Computed values

HSE06+D3(BJ) predicts that ZrTiSn2S8 (space group P2/m) (remark: doubtful: the average over energy may be far from the value at the Fermi level itself, and can even change the other way) has a density of states within about 0.4 eV of the Fermi level of 0.029 states/eV per atom.